Crystal	Space group	Case	Method	Remark	Result	experiment
NH<sub>4</sub>SnBr<sub>3</sub>	Pna2<sub>1</sub>	no spin	r²SCAN+rVV10	-	calculated direct band gap 3.15 eV	-
CaC<sub>2</sub>-I	-	-	B3LYP	-	calculated direct band gap 4.39 eV; mass per unit volume 2.15 g/cc; formation energy with respect to competing phases 7 meV/atom	density 2.22 g/cm³ (tetragonal, 298 K)
AlHg<sub>2</sub>AgTe<sub>4</sub>	I-42m	-	r²SCAN	-	calculated direct band gap 0.50 eV	-
MgNa<sub>2</sub>GeO<sub>4</sub>	Pc	-	HSE06	-	calculated direct band gap 5.27 eV; calculated band gap including spin-orbit coupling 5.16 eV	-
Mg<sub>2</sub>GeSiN<sub>4</sub>	Pc	-	HSE06	-	calculated direct band gap 5.09 eV	-
AgCdInS3	Cc	-	HSE06+D3	-	calculated direct band gap 1.76 eV; calculated band gap including spin-orbit coupling 1.75 eV; mass per unit volume 4.96 g/cc; formation energy with respect to competing phases 14 meV/atom	-
Na<sub>2</sub>KBN<sub>2</sub>	I4/mmm	-	HSE06	-	calculated direct band gap 3.49 eV	-
NaTbSi2O6	P-1	-	HSE06	4f levels left out	calculated direct band gap 6.07 eV	-